r²SCAN+rVV10 gives Al,Cl-codoped polar orthorhombic ZrO2 (Pca2₁) with Al on 3.12% of cation sites and Cl on 1.56% of anion sites (mechanically free, single SQS configuration Zr31AlO63Cl, uniform polarization flip, spacer layers turn polar and polar layers turn into spacers) a volume per cation site (at the transition state) of 34.28 Å³ and a theoretical band gap (at the transition state) of 4.58 eV.

LAK on r²SCAN geometries predicts that an O atom (bonded to 3 In and 1 Zn; 3.85 Å from the defect) at interstitial H (charge +1; as a hydroxyl; nearest metals Zn at 2.4 Å, Zn at 2.5 Å, Zn at 2.5 Å, In at 2.6 Å and In at 2.7 Å) in amorphous InGaZnO_x (In/Ga/Zn molar ratio 5/1/3) (remark: such values missed their lab check; a learned potential made the glass; the structure isn't a minimum in HSE06; includes a lasting rearrangement of the glass) has a quadrupole coupling C_Q of ¹⁷O of -2.55 MHz.

r2SCAN gives vacancy-mediated gallium diffusion in Si2Ta (P6_222) (Si-site substitutional–vacancy pair, vacancy also on the Si site) a Bader charge of Ga (in the lowest state) of -0.12 e, a magnetic moment of Ga (in the lowest state) of 0 μB, a relaxation volume (in the lowest state) of 1.5 Å³, a shortest Ga-Si distance (in the lowest state) of 2.51 Å and a shortest Ga-Ta distance (in the lowest state) of 2.67 Å.

RPBE on r²SCAN+rVV10 geometries predicts that single V atom on unsupported 1H-phase MoSe2 monolayer with one Mo atom removed (remark: not checked against measurements; leaving the opening costs more) has a barrier to pass through the sheet from its deepest site of 5.88 eV.

r²SCAN+rVV10//rev-vdW-DF2 gives adsorbed SiCl4 on the Si-terminated (111) surface of C54-phase TiSi2 at a C6H6 precoverage of 1.7 nm⁻² (surface cell area 1.82 nm²) (remark: the same calculation in rev-vdW-DF2 missed its lab check on clean surfaces; the clean surface's cell may differ in width) a change in adsorption energy from the clean surface (positive if weaker) of -0.09 eV.

r2SCAN gives an O atom (bonded to 1 Ga and 2 Zn; 3.87 Å from the defect) at interstitial H (charge -1; as a hydroxyl; nearest metals Ga at 2.3 Å, Zn at 2.5 Å, In at 2.6 Å, In at 2.8 Å and Zn at 2.8 Å) in amorphous InGaZnO_x (In/Ga/Zn molar ratio 3/1/2) (remark: not checked against measurements; a learned potential made the glass; it may ionize in a larger cell; metals trap two of the electrons, and in HSE06 such forms are almost never as stable as charge +1; without the cell's charged background, about 0.2 eV higher per unit of positive charge; with the core hole its sign may differ) an initial-state O 1s binding-energy shift (relative to its element's mean in the defect-free film) of 0.20 eV and an initial-state O 1s binding-energy shift (relative to the same atom without the defect) of 0.10 eV.

r²SCAN ΔSCF on r²SCAN+rVV10 geometries gives a surface Ge atom (bonded to 3 Ge, and to Co of the adsorbate; 0.5 Å below the adsorbate-free surface's top heavy atom) beside intact adsorbed CoCp(CO)2 on adsorbate-free Ge(100) with buckled Ge-Ge dimers in a p(2×2) arrangement (surface coverage 0.78 nm⁻²) (remark: its lab check passed, but had no case like this; a 3p hole stands in for the 3d one) a core-level Ge 3d5/2 binding energy (from the vacuum level of the adsorbate-free surface, calibrated to one measured line) of 33.83 eV, a core-level Ge 3d5/2 binding-energy shift (relative to the substrate's own line) of 0.03 eV, an initial-state part of the Ge 3d5/2 shift (relative to the substrate's own line) of 0.10 eV and a final-state (screening) part of the Ge 3d5/2 shift (relative to the substrate's own line) of -0.07 eV.

ωB97X-D3(BJ) predicts that the protonolysis channel of the gas-phase MoF5 + (CH3)3CNH2 reaction leading to Mo((CH3)3CNH)F4 + HF has a Mo-F distance (reacting bond in the first reactant) of 1.81 Å, a Mo-F Mayer bond order (reacting bond in the first reactant) of 0.96, a Hirshfeld charge on the Mo in the first reactant of 1.08 e, a H-N distance (reacting bond in the second reactant) of 1.02 Å and a H-N Mayer bond order (reacting bond in the second reactant) of 0.99.

PBEsol on rescaled r²SCAN geometries predicts that cleavage through a sheet of Al on Si sites in the (111) plane of CoSi2 (Fm-3m) (fluorite-type structure, 2.05 Al per nm² or 1 per 4 primitive cells of the plane, neutral cell, cut between atomic planes 1.53 Å apart, with Si outermost on both sides) (remark: not checked against measurements) has a change in the relaxed work of separation per Al atom (its segregation energy from the crystal to the new surface, negative if it embrittles) of 0.09 eV, a relative change in the relaxed work of separation (from the pure crystal's) of 0.9 % and a relaxed work of separation (both faces together) of 3.45 J/m².

HSE06 predicts that Si_{Al} in Al7N8Sc (Cm) (alloy with ordered site occupancy, 4b crystallographic site with 4 adjacent nitrogen atoms, 1.89 Å away on average) (remark: a lower state may be missing; a charge may not be stable; a further charge may be stable; this method missed its lab check) has a lowest stable charge of -1 e.

r2SCAN gives BaSnO3 (Pm-3m) (cubic perovskite structure, in tension along [100], other stresses relaxed) (remark: past the first instability in r2SCAN) a volume change (at 7.5% tensile strain) of 4.2 %, a volume change (at 10% tensile strain) of 5.7 %, a volume change (at 12.5% tensile strain) of 7.3 %, a volume change (at 15% tensile strain) of 8.9 %, a volume change (at 17.5% tensile strain) of 10.6 % and a volume change (at 20% tensile strain) of 12.3 %.

r²SCAN+rVV10 gives the nonpolar orthorhombic Pbcn polymorph of HfO2 at an Lu cation fraction of 6.25% and a compensating O-vacancy site fraction of 1.56% (in-plane cell vectors of the polar phase's (001) plane scaled by -2% biaxial strain, own orientation of lowest energy, one special quasi-random Hf30Lu2O63 cell) a volume per cation site of 35.81 Å³ and a mean in-plane stress (positive if tensile) of -3.3 GPa.